Simulation summary

Q: What does r2SCAN+rVV10 give for orthorhombic As3 Ba3 In1 (Cmce, No. 64)?
A: The crystal density is 5.21 g/cc, the energy relative to the most stable decomposition products is 22 meV per atom and the cohesive energy per atom is 3.86 eV per atom.

Q: What does r2SCAN meta-GGA give for hexagonal B5 Ir3 W2 (P-6m2, No. 187)?
A: The crystal density is 15.23 g/cc, the energy relative to the most stable decomposition products is 244 meV per atom, the cohesive energy per atom is 6.96 eV per atom and the D(EF) is 0.54 per eV per atom.

Q: What does r2SCAN+rVV10 give for cubic Cd1 Co2 O4 (Fd-3m, No. 227)?
A: The crystal density is 6.79 g/cc, the energy relative to the most stable decomposition products is 1 meV per atom and the cohesive energy per atom is 4.61 eV per atom.

Q: What does r2SCAN meta-GGA give for tetragonal Bi1 Pd6 Zn1 (P4/mmm, No. 123)?
A: The crystal density is 11.95 g/cc, the energy relative to the most stable decomposition products is 19 meV per atom, the cohesive energy per atom is 3.84 eV per atom and the D(EF) is 0.73 per eV per atom.

Q: What does r2SCAN meta-GGA give for orthorhombic Hf4 N5 Na1 (Immm, No. 71)?
A: The crystal density is 11.48 g/cc, the energy relative to the most stable decomposition products is 30 meV per atom, the cohesive energy per atom is 6.83 eV per atom and the D(EF) is 0.17 per eV per atom.

Q: What does r2SCAN+rVV10 give for hexagonal C2 Ga1 Zr4 (P6_3/mmc, No. 194)?
A: The crystal density is 6.39 g/cc, the energy relative to the most stable decomposition products is 83 meV per atom, the cohesive energy per atom is 6.85 eV per atom and the D(EF) is 0.32 per eV per atom.

Task: estimate the r2SCANh result for Mg32Si15C (Im-3m).
Answer: crystal density 2.03 g/cc and energy relative to the most stable decomposition products 35 meV per atom

Task: estimate the r2SCAN meta-GGA result for monoclinic O5 Sn1 Ti2 (P2_1/m, No. 11).
Answer: crystal density 4.37 g/cc, energy relative to the most stable decomposition products 102 meV per atom and cohesive energy per atom 6.10 eV per atom

Task: estimate the r2SCAN meta-GGA result for rhombohedral Ag1 As1 O3 (R-3, No. 148).
Answer: crystal density 6.41 g/cc, energy relative to the most stable decomposition products -25 meV per atom and cohesive energy per atom 3.81 eV per atom

Q: What does r2SCAN+rVV10 give for Li2HgSiO4 (Pmn21)?
A: The crystal density is 5.78 g/cc, the energy relative to the most stable decomposition products is 12 meV per atom and the cohesive energy per atom is 4.70 eV per atom.

Task: estimate the r2SCAN+rVV10 result for KMgSb (P4/nmm).
Answer: crystal density 3.27 g/cc, energy relative to the most stable decomposition products -128 meV per atom and cohesive energy per atom 2.59 eV per atom

Q: What does r2SCAN+rVV10 give for monoclinic B2 Bi4 O9 (P2_1/c, No. 14)?
A: The crystal density is 8.27 g/cc, the energy relative to the most stable decomposition products is -13 meV per atom and the cohesive energy per atom is 5.05 eV per atom.

Q: What does r2SCAN meta-GGA give for triclinic Li6 Mg1 Ni7 O16 (P-1, No. 2)?
A: The crystal density is 4.58 g/cc, the energy relative to the most stable decomposition products is 36 meV per atom and the cohesive energy per atom is 4.51 eV per atom.

Task: estimate the r2SCAN meta-GGA result for fcc Th.
Answer: crystal density 12.00 g/cc, energy relative to the most stable decomposition products 0 meV per atom, cohesive energy per atom 5.92 eV per atom and D(EF) 1.16 per eV per atom
In experiments on it, the density is 11.7 g/cm³ (fcc (α)) and the cohesive energy is 5.93 eV per atom.

Q: What does r2SCAN meta-GGA give for rhombohedral Rb1 S8 Zr4 (R-3m, No. 166)?
A: The crystal density is 3.05 g/cc, the energy relative to the most stable decomposition products is -25 meV per atom, the cohesive energy per atom is 5.47 eV per atom and the D(EF) is 0.38 per eV per atom.

Q: What does r2SCAN meta-GGA give for monoclinic Mg4 O5 Zn1 (C2/m, No. 12)?
A: The crystal density is 4.32 g/cc, the energy relative to the most stable decomposition products is 18 meV per atom and the cohesive energy per atom is 4.94 eV per atom.